{"compound": "CsGeO6Br", "space_group": "P312", "method": "vdW-DF3-opt2", "average electron effective mass [m0]": 0.67}
{"compound": "C7H5NO5", "space_group": "P-1, triclinic", "method": "rVV10", "remark": "doubtful", "average electron effective mass [m0]": 3.39}
{"compound": "n-butane (C4H10)", "system": "at 3 GPa", "method": "DFT-PBEsol", "remark": "doubtful", "average electron effective mass [m0]": 1.86}
{"compound": "Zr3GeO8", "space_group": "I-42m, tetragonal", "system": "at 4.5 GPa", "method": "DFT-PBEsol", "average electron effective mass [m0]": 1.20}
{"compound": "SnTiPb2O6", "space_group": "Pmm2, orthorhombic", "method": "DFT-PBEsol", "average electron effective mass [m0]": 0.59}
{"compound": "open-framework Si (Si24)", "space_group": "Cmcm", "system": "+0.8% uniaxial strain along [001]", "method": "DFT-PBEsol", "remark": "doubtful: the result may have an error that comes from the set-up or the analysis", "average electron effective mass [m0]": 0.28, "measured": "unstrained Si (phase not stated): electron mass = 0.19 m_e (light electrons (smaller of two masses))"}
{"compound": "CaTaNO2", "space_group": "P4/mmm", "method": "DFT-PBEsol", "average electron effective mass [m0]": 0.36}
{"compound": "LiBGeS4", "space_group": "C2, monoclinic", "method": "MS1", "average electron effective mass [m0]": 0.64}
{"compound": "PbBi2SrO6", "space_group": "R3, rhombohedral", "method": "DFT-PBEsol", "remark": "doubtful", "average electron effective mass [m0]": 3.27}
{"compound": "PdTe2Br6", "space_group": "P-1, triclinic", "system": "at 8 GPa", "method": "DFT (LDA)", "average electron effective mass [m0]": 0.35}
{"compound": "TlNiAlF6", "space_group": "P312", "system": "+3.6% biaxial strain in the (0001) plane, other dimensions held", "method": "WC", "remark": "doubtful", "average electron effective mass [m0]": 5.77}
{"compound": "Al3Ga5Se7S", "space_group": "P3m1, trigonal", "system": "at 1.5 GPa", "method": "HSE06+D3", "average electron effective mass [m0]": 0.53}
{"compound": "In4B3P7", "space_group": "Imm2", "method": "r2SCAN+rVV10", "remark": "doubtful", "average electron effective mass [m0]": 0.33}
{"compound": "C22H18O2", "space_group": "P-1", "system": "at 2 GPa", "method": "r2SCAN+D3(BJ)", "remark": "doubtful", "average electron effective mass [m0]": 5.14}
{"compound": "C11H17NO3", "space_group": "P1, triclinic", "method": "rVV10", "remark": "doubtful: the cell isn't fully relaxed", "average electron effective mass [m0]": 4.93}
{"compound": "Al3GaZn2O8", "space_group": "Cm, monoclinic", "method": "DFT-PBEsol", "average electron effective mass [m0]": 0.30}